Simulation summary

1. Lu3TaO7 [P21/c]: DFT (r2SCAN) calculated band gap 4.03 eV
2. AlRhF6 [P21/c]: DFT (r2SCAN) shear modulus 53 GPa, Young's modulus 122 GPa